DFT results

h-BN (space group P6$_{3}$/mmc), vacancy–Be defect pair (Vac$_{N}$–Be$_{B}$), at the measured lattice, charge 0, atom: B with 2 N at 1.43 to 1.45 Å, 1.4 Å from the defect by PBEsol ΔSCF on r2SCAN geometries (remark: such values missed their lab check, which had only other elements) => core-level B 1s binding-energy shift (relative to the perfect crystal) 0.40 eV